Crystal; Space group; Case; Method; Remark; Result
amorphous Ga-Zn oxide (Ga:Zn = 1:5); -; "O atom (bonded to 1 Ga and 3 Zn; 3.88 Å from the defect) at interstitial H (charge -1; as a hydroxyl; nearest metals Zn at 2.3 Å, Zn at 2.3 Å, Zn at 2.4 Å, Zn at 2.4 Å and Zn at 2.5 Å)"; HSE06 on r2SCAN geometries; "such values missed their lab check; a learned potential made the glass; it may ionize in a larger cell; metals trap two of the electrons, and in HSE06 such forms are almost never as stable as charge +1; includes a lasting rearrangement of the glass"; ¹⁷O quadrupolar coupling constant C_Q -2.69 MHz
SiH3CH3 adsorbate on Si-terminated Mo3Si(110) bearing 7.4 Br atoms nm⁻²; -; periodic surface cell of 1.35 square nanometres; RPBE//rev-vdW-DF2; the same calculation in rev-vdW-DF2 missed its lab check on clean surfaces; adsorption energy E_ads (negative = bound) 0.12 eV
beta-Ga2O3; C2/m; interstitial Zn, charge +2; DFT (r2SCAN); -; "nearest-neighbor Zn–O distance 1.84 Å; radial force constant of the shortest Zn–O pair 14.9 eV/Å²; Zn–O distance (2nd to 3rd nearest O atoms) 1.92 Å; k_stretch(Zn–O) for the 2nd–3rd closest O atoms to Zn 8.7 eV/Å²; Zn–O distance (4th nearest O atom) 2.22 Å; k_stretch(Zn–O) for the 4th nearest O 1.0 eV/Å²"
(111) face of bare nickel; -; ordered monolayer of the alcohol C8H18O (R-OH → RO* + ½ H2, R = octyl), grafting density 4.81 molecules/nm², 1 per simulation cell; BEEF-vdW on rev-vdW-DF2 geometries; not checked against measurements; "reaction energy per molecule relative to the uncoated surface and gas-phase molecules (negative = favorable) -0.74 eV; WF of the uncoated surface 5.27 eV"
OH-terminated m-HfO2(001) (7.6 bridging OH nm⁻²); -; "F atom (in C4HF6; bonded to C, and to Hf of the surface) of reacted hexafluorobutadiene (turned into C4HF6 (with H from the slab, on Hf and O)), adsorbed at a surface density of 0.95 × 10¹⁴ per cm²"; PBEsol ΔSCF on r2SCAN+rVV10 geometries; "not checked against measurements; other products may be lower"; ΔBE F 1s vs. gaseous C4F6 reference (F bonded to C, r(F–C) 1.35 Å) -1.74 eV
a-InGaO (In:Ga = 2:1); -; Ga atom (bonded to 6 O at 1.93 to 2.30 Å), quenched, defect-free, sample ID 8; DFT (r2SCAN); "such values missed their lab check; a learned potential made the glass"; "⁷¹Ga C_Q 20.8 MHz; η_Q 0.40"
2×1-reconstructed (100) face of silicon with one hydrogen atom chemisorbed on every dimer atom; -; band of the bend of SiH bonded to three Si (12 modes per cell) at the reacting site before the step Si-H* + Ru(EtCp)(dmpd) → Si-Ru(EtCp)* + Hdmpd (dmpd = 2,4-dimethylpentadienyl), slab model with a cell area of 1.2 nm²; DFT (PBEsol); "not checked against measurements; rough, from few k-points"; infrared band strength per cell, summed over the two in-plane axes 3500 km/mol
outward migration of nitrogen at the Ru(10-15) stepped surface; -; N adlayer at 4.9 at./nm² (5 at./cell), only the most weakly held atom starting below the surface, from its energetically preferred site within a depth of 2.15 Å to its preferred surface site; r2SCAN+rVV10 + harmonic transition-state theory on rescaled rev-vdW-DF2 geometries and vibrations; "not checked against measurements; a lower route may have been missed"; "log₁₀ k (T = 200 °C, k in s⁻¹) 8.5; log₁₀ k (T = 300 °C, k in s⁻¹) 9.3; log₁₀ k (T = 400 °C, k in s⁻¹) 9.9"
a-Al2O3/a-SiO2 interface with a nearby oxygen vacancy; -; in the amorphous SiO2, 0.5 Å away from interface 1; hybrid DFT (HSE06); "one site in one model; a metastable level; this method missed its lab check"; +1/0 CTL referenced to the VBM of amorphous Al2O3 1.44 eV
zinc-blende InP; -; pair made of selenium incorporated on the phosphorus sublattice and a missing indium atom, energetically preferred configuration in each charge state; DD-r2SCAN; the spin is unsure; "algebraically smallest eigenvalue of P_ij, the elastic dipole tensor, in the 0 charge state (positive if the crystal expands) -3.1 eV; intermediate principal elastic dipole component, charge 0 (sign convention: positive = expansive) -3.1 eV; elastic dipole tensor, max. principal value (q = 0, > 0 for expansion) 0.5 eV"
polar Pca2₁ phase of HfO2 with 6.25 cat.% Si and 6.25 cat.% Sn; -; σ = 0, one Hf28Si2Sn2O64 SQS supercell, coherent polarization reversal with polar/spacer layer exchange; DFT (LDA); "the same calculation in r2SCAN+rVV10 missed its lab check; the polar phase is strongly distorted; real films switch at far lower fields"; "intrinsic switching field from the maximum slope of the energy path, forward 11.2 MV/cm; intrinsic coercive field from max. dE/dP along the path, backward switching 11.0 MV/cm"
bare rutile GeO2(110); -; ordered monolayer of the amine C6H7N (R-NH2 → RNH2*, R = phenyl), 3.74 molecules per nm², 2 per cell; rev-vdW-DF2; "this kind of calculation missed its lab check; sensitive to the slab's thickness; such changes were mostly too negative; not every molecule is bonded to the surface"; work function shift ΔΦ on coating (vacuum-level step, excluding band bending) -2.84 eV
P42/nmc-phase HfO2 whose cation sites are 6.25% Lu and whose O sites are 1.56% vacant, the vacancies compensating the dopant; -; in-plane lattice fixed to the polar phase's (111) plane at +2% biaxial strain, most stable orientation of this phase, one Hf30Lu2O63 special quasirandom structure; r2SCAN+rVV10; "this method missed its lab check; the tetragonal cell is distorted, and is tetragonal only on average"; "mean strain-clamped static permittivity, electronic plus ionic 27.9; static ε^S_33 in the film frame, fourfold axis at ~55° to the film normal 24.1; minimum principal value of the static relative permittivity tensor at fixed strain 19.1; intermediate principal static dielectric constant at constant strain 28.8; maximum principal value of the clamped static dielectric tensor (constant strain) 35.8"
Co; P63/mmc; cleavage through a sheet of interstitial O in the (0001) plane, 4.78 O per nm² or 1 per 4 primitive cells of the plane, neutral cell, cut between atomic planes 1.98 Å apart, with O on the relaxed surface after cleaving; DFT (PBEsol); -; vacuum work function (of the face with O) 5.57 eV
*HCOOH → *CHOH + *O on Mo(321) predosed with fluorine to 10.8 atoms nm⁻²; -; periodic surface cell of 1.11 square nanometres; harmonic transition-state theory on rev-vdW-DF2; "this method missed its lab check on clean surfaces' barriers; any barrier to entering the layer is left out"; log10 of the reactive sticking coefficient at 300 °C, neglecting site blocking by the layer -2.4
ZnEt2 adsorbed on fluorinated anatase TiO2(001), with 4.7 terminal F per nm²; -; coverage 0.78 per nm², intact; HSE06-D3//r2SCAN+rVV10; "not checked against measurements; the real surface's reconstruction is left out"; adsorption energy (negative if bound) -0.70 eV
Si0.5Ge0.5(100)-(2×1) with one H on each dimer atom, then H replaced by Cl at 4.9 per nm²; -; recoil ejection of SiCl from the surface, whole SiCl group kicked along the outward surface normal, 3 Si–Ge bonds to the surface, group's Si atom 2.03 Å below the topmost atom, 1.22 nm² cell, 0 K; r2SCAN+rVV10 on r2SCAN geometries; not checked against measurements; rigid separation energy of neutral SiCl from the surface (no atoms relaxed) 6.03 eV
a-InGaO (In:Ga = 3:1); -; "In atom (neighbours O at 2.12, 2.12, 2.14, 2.14 and 2.18 Å; nearest metal Ga at 3.27 Å; 2.84 Å from the defect) at interstitial H (charge +1; as a hydroxyl; nearest metals In at 2.4 Å, In at 2.6 Å, Ga at 2.8 Å, In at 2.8 Å and In at 3.0 Å)"; HSE06 on r2SCAN geometries; "such values missed their lab check, which had only other elements; a learned potential made the glass; includes a lasting rearrangement of the glass"; "¹¹⁵In nuclear quadrupole coupling constant (C_Q) 293 MHz; η_Q 0.29"
elementary step Al(CH3)Cl* → Al(CH3)* + Cl* at the Al/Ru-terminated (110) surface of RuAl; -; -; r2SCAN+rVV10//rev-vdW-DF2; "the same calculation in rev-vdW-DF2 missed its lab check; the slab's lower magnetic state isn't used"; E_a from the adsorbed reactant 0.09 eV
a single Al adatom on Al(111) with Bi in a quarter of its top layer; -; -; DFT (PBEsol); "the same calculation in r2SCAN+rVV10 missed its lab check on metal adatoms; the adatom is metastable, as it's lower once it enters or rearranges the surface; the added element's arrangement is assumed"; adsorption energy relative to the free atom (negative = bound) -3.005 eV
SiH2I adsorbed on Co/Si-terminated CoSi(100) precovered with 3.4 CO per nm²; -; 1.17 nm² cell; rev-vdW-DF2; -; "shortest Si-Co distance (adsorbate Si, surface Co) 2.23 Å; minimum Si(ads)-Si(surf) bond distance 2.68 Å; shortest H-Co distance (adsorbate H, surface Co) 1.58 Å; shortest I-Co distance (adsorbate I, surface Co) 2.63 Å; shortest I-Si distance (adsorbate I, surface Si) 3.06 Å; longest Si–H bond in the adsorbed species 1.75 Å"
wurtzite GaN; P63mc; Fe on Ga's site next to Li on Ga's site, charge -2, spin 5/2, about Cs symmetry, nucleus: Ga with 4 N at 1.93 to 1.96 Å, 3.21 Å from the atom with the most spin, mean of 2 alike; DD-PBE0 on HSE06 geometries; the isotropic part lacks core polarization; "⁶⁹Ga isotropic hyperfine coupling 8.26 MHz; axial hyperfine coupling constant b of ⁶⁹Ga (with A∥ = a + 2b) 0.87 MHz"
alpha-quartz SiO2; P3221; Al on Si's site next to interstitial Na, charge +1, spin 1/2, about C1 symmetry, nucleus: O with 1 Si at 1.61 Å and 1 Al at 1.72 Å, 2.52 Å from the atom with the most spin; hybrid DFT (HSE06); HSE06, which gave the structure, may spread the hole too far; site-projected net spin of p character (PAW sphere) 0.223 electrons
perovskite-type SrTiO3/SrHfO3 superlattice with (001) interfaces; -; 1 then 3 cation planes, unstressed, s.g. Pc, a ≤ b in pseudocubic axes; r2SCAN+rVV10; "this method missed its lab check; the cell is polar, so this may be a frozen ferroelectric's response; omits the quantum motion that keeps real SrTiO3 non-polar"; "polar soft-mode frequency ω_SM along a 270 cm⁻¹; soft-mode frequency (E ∥ b) 270 cm⁻¹; soft phonon frequency for polarization along c 98 cm⁻¹; fractional soft-mode contribution to ε_ion along a 0.09; Δε_soft/ε_ion along b 0.09; soft-mode fraction of the ionic dielectric constant along c 0.11"